r2SCAN+rVV10//rev-vdW-DF2 gives the reaction CH2NH* → CH2* + NH* on Si/Ti-terminated C54-TiSi2(131) (axes a < b < c) (remark: not checked against measurements) a ΔEr (each adsorbed species calculated separately) of -1.16 eV.
optB88-vdW//rev-vdW-DF2 predicts that the reaction H2* → 2 H* on Mo(110) precovered with 2.3 PhEt per nm² (1.75 nm² cell, PhEt: ethylbenzene) (remark: not checked against measurements; it may split as it lands) has a ΔEr (each adsorbed species calculated separately) of -0.89 eV.
RPBE//r2SCAN+rVV10 gives the reaction SiH4(g) + H* → SiH3* + H2(g) (exchange with a surface group; the molecule's H atom bonds to the surface group's H atom, and the rest of the molecule stays on the surface) at a surface N adatom on H-terminated AlN(0001)-(2×2) with N adatoms (cell cross-section 1.00 nm² parallel to the surface) (remark: not checked against measurements; the product isn't quite the equation's) an energy of reaction from isolated reactants to adsorbed products, before any product desorbs of 2.50 eV.
RPBE//rev-vdW-DF2 gives the reaction HCN* → CN* + H* on N-terminated ε-TaN(10-11) (remark: not checked against measurements) a ΔEr (each adsorbed species calculated separately) of -0.06 eV.
HSE06-D3(BJ)//r2SCAN+rVV10 gives the reaction [C2H2N3]* + HfCl4 → Cl* + [C2H2N3]HfCl3 at a full inhibitor layer of 1,2,4-triazole (bound by triazole + NH2* → C2H2N3* + NH3; 3.4 per nm²), less one molecule per cell, on amorphous Si3N4 with 4.3 NH2 and 4.3 NH per nm² (1.16 nm² cell) (remark: not checked against measurements; its edge-sharing tetrahedra may be unusually reactive; one patch of a glass that a learned potential made; the slab has a lower form) an energy of the adsorbed products relative to the separated reactants of -0.76 eV and an energy of the separated products relative to the separated reactants of 0.15 eV.
rev-vdW-DF2 gives the conversion of the SiIOC(CH3)(CHC(CH3)(O)) adsorbate to acetylacetonate and SiI adspecies at the Si-terminated (011) face of IrSi (Miller indices for a unit cell with b < a < c) (acac: acetylacetonate) (remark: not checked against measurements; an adsorbate has partly split) a ΔEr (each adsorbed species calculated separately) of 0.73 eV.
RPBE//r2SCAN+rVV10 gives the reaction PH3(g) → PH2* + H* (dissociative adsorption) at the two atoms of one dimer (bare As and bare As) on clean (001) surface of GaAs in the c(4×4)β structure (middle dimer of the dimer group, 1.28 nm² slab cell) (remark: not checked against measurements; other bonds change too) an energy of the product relative to the separated reactants of 1.47 eV.
optB88-vdW//rev-vdW-DF2 predicts that CCC* dissociation to C2* + C* on MnP-type RhSi(011) (Si termination, b < a < c setting) (remark: not checked against measurements) has a ΔEr (each adsorbed species calculated separately) of 0.92 eV.